First-principles data

wurtzite AlN with Hf on 12.5% of the cation sites and compensating vacancies on 4.17% of the cation sites, stress-free, one quasi-random Al40Hf6N48 cell | LDA (remark: not checked against measurements) | lattice constant a 3.165 Å | lattice constant c 4.910 Å
B2 YIn (space group Pm-3m) | r2SCAN | lattice constant a 3.755 Å; vs lab value: a = 3.806 Å (CsCl type, 298 K)